crystal & system & functional & remark & result \\
\hline
CH$_{3}$C(O)NCH on Co(0001) & - & RPBE//rev-vdW-DF2 & the same calculation in rev-vdW-DF2 missed its lab check & formation energy relative to CH$_{4}$(g), NH$_{3}$(g), H$_{2}$O(g) and H$_{2}$(g) 4.97 eV \\
BHOC(CH$_{3}$)(CHC(CH$_{3}$)(O)) on the (111) surface of molybdenum & - & rev-vdW-DF2 & this method missed its lab check & formation energy relative to BH$_{3}$(g), H$_{2}$O(g), CH$_{4}$(g) and H$_{2}$(g) 0.69 eV \\
adsorbed acetylacetonato complex NiO(acac) on Ni(111) & acac: acetylacetonate & rev-vdW-DF2 & this method missed its lab check & formation energy taking Ni(s), CH$_{4}$(g), H$_{2}$O(g) and H$_{2}$(g) as the reference states 4.87 eV \\
Si-terminated MoSi$_{2}$(10-11) slab (hexagonal bulk structure) with CH$_{2}$C adsorbed & - & r2SCAN+rVV10//rev-vdW-DF2 & the same calculation in rev-vdW-DF2 missed its lab check & energy of formation from CH$_{4}$(g) and H$_{2}$(g) 2.15 eV \\
interstitial chlorine in amorphous indium gallium zinc oxide (In:Ga:Zn = 2:1:1) & three-coordinate chloride site when q = -1, r(Ga–Cl) = 2.56 Å, r(In–Cl) = 2.62 and 2.66 Å, E$_{C}$ − E$_{F}$ = 0, ½Cl$_{2}$ reference state & HSE06 (relaxed in HSE06) & a learned potential made the glass; not checked against measurements; one site in one model; includes a lasting rearrangement of the glass & defect formation energy, q = -1 0.10 eV \\
CHCH2CHC adsorbed on Ru(0001) & - & optB88-vdW//rev-vdW-DF2 & the same calculation in rev-vdW-DF2 missed its lab check & energy of formation from CH$_{4}$(g) and H$_{2}$(g) 3.18 eV \\
Ni/Si-terminated NiSi(111) with adsorbed SiH$_{3}$SiH & - & optB88-vdW//rev-vdW-DF2 & the same calculation in rev-vdW-DF2 missed its lab check; some starts fell apart, so it may be short-lived & energy of formation from SiH$_{4}$(g) and H$_{2}$(g) -0.83 eV \\
F_O defect in a-Ga-Zn-O (Ga/Zn = 1/2) & O site originally coordinated by Ga (1.87 Å) and three Zn (1.99, 2.20, 2.21 Å), E$_{F}$ at the CBM, referenced to ½F$_{2}$ and ½O$_{2}$ & r2SCAN & a learned potential made the glass; not checked against measurements; one site in one model & defect formation energy, q = +1 -0.57 eV \\